Computed values

At the r²SCAN level, calcium magnesium oxide (Ca2MgO3) [Immm, orthorhombic] shows a unit cell dimension a of 3.237 angstrom, a b-axis length of 4.675 angstrom, a length of lattice vector c of 9.793 angstrom, a theoretical density of 3.417 g/cm3 and an average nearest-neighbor distance ⟨d_NN⟩ of 2.243 angstrom. According to SOGGA, triclinic rubrene (C42H28) (remark: doubtful: it includes the strain energy of another functional's geometry) has an enthalpy of formation of 0.1 eV atom⁻¹. According to r²SCAN, strontium cobalt boride (SrCo2B2) [Fddd, orthorhombic] has an electronic density of states near the Fermi level (within about 0.2 eV) of 0.238 states/eV per atom. At the evGW0@r2SCAN level, ordered Sr0.5Ca0.5SnO3 [P4/mmm, tetragonal] shows a calculated band-gap energy of 3.9 eV. According to TM, the U-Ir-Ga compound UIrGa5 [P4/mmm, tetragonal] (ε = +1.5% along [100], all other strain components zero) has an electronic density of states near the Fermi level (within about 0.2 eV) of 0.516 states/eV per atom. At the HSE06+D3 level, CBr2Se4 [Pna21, orthorhombic] (ε = +1.5% along [010], all other strain components zero) shows a calculated lowest direct band-gap energy E_dir of 2.697 eV, an energy relative to the unstrained structure of 0.043 meV atom⁻¹ and a uniaxial stress (tension positive) of 0.123 GPa. At the LDA level, FeSeO [P21/c, monoclinic] shows a calculated band-gap energy of 0.3 eV. At the N12-SX level, potassium gold cadmium sulfide (KAuCdS2) [P2/c, monoclinic] shows a calculated lowest direct band-gap energy E_dir of 3.418 eV. According to HLE17, CaPdO3 [P63mc] has an orientationally averaged effective hole mass (harmonic average) of 2.452 m_e. According to PBEsol, cadmium hydride (CdH2) [Pbcn, orthorhombic] has a theoretical density of 5.620 g/cm3, an average nearest-neighbor distance ⟨d_NN⟩ of 1.929 angstrom, a unit cell dimension a of 4.619 angstrom, a b-axis length of 5.767 angstrom, a length of lattice vector c of 5.077 angstrom and a mean Cd-site bond distance (CN = 6) of 2.033 angstrom. According to LDA, spinel Ge2SiN4 (-2.25% (001) biaxial strain) has a calculated lowest direct band-gap energy E_dir of 1.611 eV. At the r²SCAN level, 3R-Lu2CCl2 (uniaxial strain ∥ [1-100]: -1%) shows an orientationally averaged effective hole mass (harmonic average) of 1.023 m_e. According to r²SCAN, barium copper silver antimonide (Ba2CuAgSb2) [P-6m2, hexagonal] has an enthalpy of formation of -0.9 eV atom⁻¹. At the PET-MAD-S 1.6 (machine-learned potential) level, the Nb-Mo compound Nb3Mo7 [C2/m, monoclinic] shows a bulk elastic modulus of 159 GPa. At the GFN1-xTB (tight binding) level, InAl3BAs5 [R3m, rhombohedral] (shear strain of +1.5% between the [11-20] and [1-100] directions) shows an energy relative to the unstrained structure of 0.235 meV atom⁻¹ and a shear component of the stress tensor of 0.285 GPa. According to r²SCAN, the Mg-Zr-Al compound MgZr6Al [Amm2, orthorhombic] has an enthalpy of formation of -0.2 eV atom⁻¹.